We ran r²SCAN on random fcc Ag0.25Au0.75 alloy with an intrinsic stacking fault on (111) (solute atoms not allowed to segregate) (remark: rough) and found that its expansion normal to the fault is 0.04 Å.
We ran r²SCAN on Ge (Fd-3m) with B on 1.85% of the Ge sites (8.1×10²⁰ cm⁻³) (periodic array of neutral dopants, at the undoped r2SCAN lattice, conduction band edge taken at L) (remark: not checked against measurements) and found that its change from spin-orbit coupling in the Fermi level's depth in the band (undoped host with as many holes in rigid bands) is 0.090 eV.
When the reaction HfCl4 → HfCl3* + Cl* at a full inhibitor layer of benzenethiol (bound by PhSH → C6H5* + S* + ½ H2; 1.9 per nm²), less one molecule per cell, on clean (0001) facet of Ru (surface cell area 1.57 nm²) is calculated with r2SCAN+rVV10, the reacting Hf-Cl distance at the transition state is 3.72 Å, the reacting Hf-Ru distance at the transition state is 2.87 Å and the reacting Cl-Ru distance at the transition state is 3.23 Å.
We ran transition-state theory on optB88-vdW//r2SCAN+rVV10 on the reaction Hf(NMe2)4 → C8H23HfN4* + H* (by C-H scission; Hf(NMe2)4 = tetrakis(dimethylamido)hafnium) at a full inhibitor layer of butyl(dimethylamino)dimethylsilane (bound by SiMe2(nBu)(NMe2) → SiC8H20N* + ½ H2; 1.3 per nm²), less one molecule per cell, on clean (111) facet of Cu (10 Pa gas pressure, 1.48 nm² cell) (remark: not checked against measurements; assumes that the H is carried off; no path to this product was searched; with estimated vibrations) and found that its log10 of the net rate per site in s⁻¹, ignoring competing reactions (150 °C) is 0.0, its log10 of the net rate per site in s⁻¹, ignoring competing reactions (250 °C) is -1.1 and its log10 of the net rate per site in s⁻¹, ignoring competing reactions (350 °C) is -1.7.
When gaseous CH3CF=CH2 (name: 2-fluoropropene) is calculated with ωB97X-D3(BJ), the zero-point energy is 1.980 eV.
When the reaction SiCl3F* → SiCl3* + F* on Ni-terminated δ-Ni2Si(100) (axes b < a < c) is calculated with harmonic transition-state theory on RPBE//rev-vdW-DF2 (remark: only an estimate, as no saddle converged; the reactant is unbound in this method, so this means little), the log10 of the forward rate constant in s⁻¹ (200 °C) is 2.7, the log10 of the forward rate constant in s⁻¹ (300 °C) is 4.5 and the log10 of the forward rate constant in s⁻¹ (400 °C) is 5.8.
We ran rev-vdW-DF2//r2SCAN+rVV10 on the etch step CH3Cl(g) → CH3 (on 1 O) + Cl (on 2 Hf) (CH3Cl breaking its C-Cl bond) on clean m-HfO2(001) (1.06 nm² supercell) (remark: not checked against measurements; the surface is metastable, as it has a lower form) and found that its activation barrier (from the adsorbed state) is 1.63 eV, its transition-state energy (relative to the separated reactants) is 0.87 eV and its reverse barrier is 2.65 eV.
We ran HSE06 ΔSCF on a Si atom (bonded to 1 H at 1.49 Å and 3 Si at 2.31 to 2.36 Å; 0.9 Å into the Si from the interface) in a stack of SiO2 on Si(001) (model 3) (remark: atoms' shifts narrowly missed their lab check; one small model of the interface; the frozen core made Si's shifts 12% too large in test molecules) and found that its core-level Si 2p binding-energy shift (relative to the mean line inside the Si) is 0.00 eV.
We ran r²SCAN on polar orthorhombic (Pca21) ZrO2 with Lu on 12.5% of the cation sites and Nb on 12.5% of the cation sites (stress-free, one quasi-random Zr24Lu4Nb4O64 cell) (remark: not checked against measurements) and found that its Hill bulk modulus is 180 GPa and its Hill shear modulus is 99 GPa.
When the etch step H(g) → H (on its neighbour O), with none of the surface's bonds parted (the first reaction of H• near the Si-O back bond of (*O)2(*S)SiF; S in place of one of the site's O neighbours) on silanol-terminated alpha-cristobalite SiO2 (101) surface, 4.9 OH nm⁻², all single silanols (1.63 nm² supercell) is calculated with r2SCAN+rVV10, the length of the new O-H bond in the product is 0.97 Å.
We ran PBEsol on HSE06 geometries on P on Si's site in HfSiO4 in I41/amd (charge -2, spin 1/2, about C1 symmetry, nucleus: O with 1 P at 1.68 Å and 2 Hf at 2.09 to 2.19 Å, 1.68 Å from the atom with the most spin) (remark: this charge is never the stable one) and found that its isotropic ¹⁷O hyperfine coupling a is -47.0 MHz, its axial ¹⁷O hyperfine coupling b (A∥ = a + 2b) is -15.0 MHz, its quadrupole coupling eQVzz/h of ¹⁷O is -2.82 MHz and its net spin on the atom (in its Voronoi cell) is 0.103 electrons.
We ran ωB97M-V//ωB97X-D3(BJ) on the gas-phase dissociative electron attachment e⁻ + NiCp → Ni⁻ + Cp (remark: not checked against measurements) and found that its thermochemical threshold energy at 0 K is 1.87 eV.